Ge1 Ta1 W1 in P-62m, #189 by MS-B86bl (remark: doubtful: it includes the strain energy of another functional's geometry) => ΔH_f -0.2 eV atom⁻¹
Ni3 Pd2 Pt2 in Cmmm, #65 by MACE-MPA-0 (machine-learned potential) => average volume per atom 14 Å^3/atom
Pd4 Ru1 Ta1 in F-43m, #216 by r²SCAN => bulk modulus B 207 GPa
Cr1 Ge1 Mn2 S6 in R3, #146 by optB88-vdW => magnetic moment per atom 0.6 μB/atom
Cd1 S2 Se1 Zn2 in R3m, #160 by vdW-DF-cx => average volume per atom 23 Å^3/atom
Al2 Lu1 O6 Y1 in P-3m1, #164 by r²SCAN => median ħω of optical transitions 11.10 eV
Ag1 Cu4 Nb1 in F-43m, #216 by PET-OMat-S (machine-learned potential) => lowest q = 0 optical phonon frequency ν_opt (minus sign if imaginary) 91.16 cm-1
Pb2Mg2SSe3 in P4mm by GGA-PBEsol => ΔH_f -0.9 eV atom⁻¹
Nb1 V4 in R-3m, #166 by MACE-MPA-0 (machine-learned potential) => lowest q = 0 optical phonon frequency ν_opt (minus sign if imaginary) 181.2 cm-1
C22H14N2 in P21/c, #14, at 2 GPa by LDA => average electron effective mass 1.30 m_e
Zr2PtCo3Si4 in P-4m2 by PET-OMat-S (machine-learned potential) => ΔH_f -0.8 eV atom⁻¹
I6 K2 Mn1 in Fm-3m, #225 by SevenNet-l3i5 (machine-learned potential) => average volume per atom 39 Å^3/atom